{"compound": "m-hafnium oxide", "system": "N substitutional on O neighboring a vacant O site (N_O–Vac_O), O sites: CN = 4 to Hf, d_avg = 2.20 Å, and CN = 4 to Hf, d_avg = 2.20 Å, M = 0 μB (q = -1), 1 μB (q = -2), metastable at q = -2", "method": "r2SCAN", "remark": "the pair isn't bound at some charges; one charge would lose its carrier to a band; such energies were too low in their lab check", "vertical photoionization energy for electron emission from charge state -2 [eV]": 0.50}
{"compound": "HZO (HfZrO₄)", "space_group": "Pc", "system": "La substitutional on Zr neighboring a vacant O site (La_Zr–Vac_O), O site, CN = 1 Hf + 2 Zr, ⟨d⟩ = 2.11 Å, M = 0 μB (q = -1) and 1 μB (q = -2)", "method": "HSE06", "remark": "one charge is never the lowest (negative U); such energies were too low in their lab check", "vertical photoionization energy for electron emission from charge state -2 [eV]": 1.23}
{"compound": "beta-silicon nitride", "system": "interstitial O atom neighboring an interstitial O atom (Oᵢ–Oᵢ), M_tot = 0 μ_B at q = -2, M_tot = 1 μ_B at q = -3, metastable state at q = -2", "method": "HISS", "remark": "a lower electronic state was found; one charge is never the lowest (negative U); the pair isn't bound at some charges; such values missed their lab check", "vertical photoionization energy for electron emission from charge state -3 [eV]": 5.68, "classical (Franck-Condon) emission energy for radiative hole capture at charge -3 [eV]": 0.94}
{"compound": "monoclinic zirconia", "system": "C substitutional on O (C_O), at the O site with 3 Zr neighbors (average distance 2.09 Å), spin moment 1 μB in the +5 charge state and 0 μB in the +4 charge state, with the +5 charge state in a metastable structure", "method": "HISS", "remark": "it has rearranged away from the named sites; one charge is never the lowest (negative U); the host also self-traps holes; such values missed their lab check", "optical ionization energy (vertical) for hole detrapping from charge +5 [eV]": 3.83}
{"compound": "zinc oxide (ZnO)", "system": "Re substitutional on Zn (Re_Zn), total magnetization (μB): 2 for q = +3, 3 for q = +2", "method": "HISS", "remark": "such values missed their lab check", "vertical photoionization energy for electron emission from charge state +2 [eV]": 2.55, "classical (Franck-Condon) emission energy for radiative hole capture at charge +2 [eV]": 0.91}
{"compound": "β-Ga2O3", "space_group": "C2/m", "system": "Au on Ga's site, on the Ga site with 6 O neighbours at a mean 2.00 Å, net spin 1 μB at charge -1 and 0 μB at charge -2", "method": "HSE06", "remark": "it has rearranged away from the named sites; a lower electronic state was found; such energies were too low in their lab check", "vertical photoionization energy for electron emission from charge state -2 [eV]": 2.24}
{"compound": "anatase (titanium dioxide)", "system": "N substitutional on O (N_O), M_tot = 2 μ_B at q = +3, M_tot = 1 μ_B at q = +2, metastable state at q = +3", "method": "HISS", "remark": "one charge is never the lowest (negative U); a lower electronic state was found; the host also self-traps holes; such values missed their lab check", "optical ionization energy (vertical) for hole detrapping from charge +3 [eV]": 3.66}
{"compound": "A-lanthanum oxide", "system": "Fe substitutional on La (Fe_La), total magnetization (μB): 4 for q = -1, 3 for q = -2", "method": "HISS", "remark": "it has rearranged away from the named sites; a lower electronic state was found; such values missed their lab check", "vertical photoionization energy for electron emission from charge state -2 [eV]": 2.54}
{"compound": "C", "space_group": "Fd-3m", "system": "Se on C's site, net spin 0 μB at charge 0 and 1 μB at charge -1, in a metastable form at charge 0", "method": "HSE06", "remark": "such energies were too low in their lab check", "vertical photoionization energy for electron emission from charge state -1 [eV]": 0.29, "classical (Franck-Condon) emission energy for radiative hole capture at charge -1 [eV]": 5.00}
{"compound": "cubic Y2O3", "space_group": "Ia-3", "system": "Cu on Y's site, on the Y site with 6 O neighbours at a mean 2.28 Å, net spin 2 μB at charge +2 and 1 μB at charge +1", "method": "DD-r²SCAN", "remark": "the same atoms are lower as another defect; the host also self-traps holes; such values missed their lab check", "optical ionization energy (vertical) for hole detrapping from charge +2 [eV]": 2.48}
{"compound": "4H-silicon carbide", "system": "Sc substitutional on Si neighboring a vacant Si site (Sc_Si–Vac_Si), Si_k–Si_k site pair, M(q = -1) = 2 μ_B, M(q = -2) = 3 μ_B, with the q = -2 state metastable", "method": "HSE06", "remark": "the same atoms are lower as another defect; the spin is unsure; a lower electronic state was found; the pair isn't bound at some charges; such energies were too low in their lab check", "vertical photoionization energy for electron emission from charge state -2 [eV]": 1.67, "classical (Franck-Condon) emission energy for radiative hole capture at charge -2 [eV]": 1.48}
{"compound": "rutile germanium dioxide", "space_group": "P4₂/mnm", "system": "W substitutional on Ge (W_Ge), total magnetization (μB): 1 for q = +1, 2 for q = 0", "method": "HSE06", "remark": "such energies were too low in their lab check", "vertical photoionization energy for electron emission from charge state 0 [eV]": 1.25, "classical (Franck-Condon) emission energy for radiative hole capture at charge 0 [eV]": 2.52}